First-principles data

Compound, System, Method, Remark, Result
GaAs(110) (initially clean) + 0.7 HF(ads) per nm², 1.35 nm² surface cell, r²SCAN+rVV10, from a provisional projection, "arithmetic mean of the F-Ga ICOHP over added F atoms bonded to 1 Ga -6.49 eV; ⟨ICOBI⟩(F–Ga), added F, CN_Ga = 1 0.65"
"F-covered GaN(10-10) at a coverage of 18.3 F atoms/nm², starting from the clean surface", 0.99 nm² surface cell, r²SCAN+rVV10, "a rebuilt layer, which a real surface needn't reach; from a provisional projection", "arithmetic mean of the F-Ga ICOHP over added F atoms bonded to 2 Ga -4.38 eV; ⟨ICOBI⟩(F–Ga), added F, CN_Ga = 2 0.38"